Calculations on spinel MgSc2Te4 with QSGW with the vertex yield a bandgap E_g (QSGW + vertex) of 1.56 eV and a vertex-corrected QSGW direct band gap of 1.56 eV.
With QSGW with the vertex, we obtain for orthorhombic InVO4 a bandgap E_g (QSGW + vertex) of 5.87 eV and a vertex-corrected QSGW direct band gap of 5.89 eV.